Simulation summary

crystal	symmetry	system	theory	electron affinity [eV]
BaSrTe2 (11-20)	R3m	thickness t = 7.0 Å	PBEsol+D3(BJ)	1.87